## Ag$_{2}$B$_{2}$S$_{3}$Se in P1, No. 1, P1 order with 40% unlike pairs
optB88-vdW results
remark: doubtful: it includes the strain energy of another functional's geometry
energy per atom referenced to the C2-ordered phase with 46% unlike pairs: 3.939 meV atom⁻¹